Simulation summary

When In2Cu2Te3S(20-1) surface (C2) (Cu-terminated, with S beneath, from the bulk band edges) is calculated with r2SCAN+rVV10, the electron affinity (EA) is 4.65 eV.
When AlNa3K6Sb4(0001) surface (P63/mmc) (terminated by a half layer of Sb, with 3 K beneath, from the bulk band edges) is calculated with HSE, the electron affinity (EA) is 1.52 eV.
We ran r2SCAN+rVV10 on the (001) surface of Ba2SnTe2S2 (P21/m) (ending in Ba over Te, from the bulk band edges) and found that its electron affinity (EA) is 2.64 eV.
When HfLa2Se5(100) surface (Pnma) (Se-terminated, with Se and 2 La beneath, from the bulk band edges) is calculated with HSE, the electron affinity (EA) is 3.30 eV.
When Ag2TeO4(10-2) surface (C2/c) (O-terminated, with O, O and 2 O beneath, from the bulk band edges) is calculated with r²SCAN, the electron affinity (EA) is 6.31 eV.
We ran HSE on GeS2(110) surface (I-42d) (terminated by a half layer of Ge, with S beneath, from the bulk band edges) and found that its electron affinity (EA) is 3.40 eV.
When SnIn2MnO6(11-20) surface (R3) (O-terminated, with O, O and MnIn2Sn beneath, from the bulk band edges) is calculated with HSE, the electron affinity (EA) is 5.18 eV.
When Ba3Te4O11(001) surface (P-1) (terminated by O (out of BaO3), with Te, BaO2 (out of BaO3) and O beneath, from the bulk band edges) is calculated with HSE, the electron affinity (EA) is 1.27 eV.
We ran HSE on SrGe2B2O8(001) surface (Pnma) (Ge2O2-terminated, with O beneath, from the bulk band edges) and found that its electron affinity (EA) is 2.79 eV.
We ran HSE on C4H8Li2O8(010) surface (P-1) (terminated by a half layer of H, with a half layer of Li, O, a half layer of H and O beneath, from the bulk band edges) and found that its electron affinity (EA) is 0.12 eV.
When GaInCu2O4(10-10) surface (P-3m1) (CuO2-terminated, with InGa beneath, from the bulk band edges) is calculated with r²SCAN, the electron affinity (EA) is 4.27 eV.
When Ca3Si8P14(010) surface (P21/c) (Ca-terminated, with P beneath, from the bulk band edges) is calculated with r²SCAN, the electron affinity (EA) is 2.85 eV.
When FeHoO3(001) surface (Pnma) (O-terminated, with 2 O and Ho beneath, from the bulk band edges) is calculated with HSE (remark: 4f levels left out), the electron affinity (EA) is 2.41 eV.
We ran r²SCAN on Mo2InAgO8(10-11) surface (P-3m1) (terminated by a half layer of Ag, with O beneath, from the bulk band edges) and found that its electron affinity (EA) is 3.99 eV.
We ran HSE on Zr3GeO8(001) surface (I-42m) (terminated by 2 O, with 2 Zr beneath, from the bulk band edges) and found that its electron affinity (EA) is 3.05 eV.
When Al2Sr3As4(110) surface (C2/c) (Sr-terminated, with As beneath, from the bulk band edges) is calculated with r2SCAN+rVV10, the electron affinity (EA) is 1.79 eV.